Calculated properties

α-cristobalite SiO2(101) surface with 4.9 single silanol groups per nm², band of the O-H stretch of weakly hydrogen-bonded OH bonded to Si (the lower in wavenumber of 2 such; one mode per cell) at the reacting site after the step O-MoOCl3* + H → O-MoOCl2* + HCl (earlier: MoOCl4 binds at O-H and loses Cl as HCl), cell covering 1.6 square nanometres by r²SCAN+rVV10 (remark: not checked against measurements; the product may have lower forms) => infrared intensity I⊥ (per cell, field perpendicular to the surface plane) 94 km/mol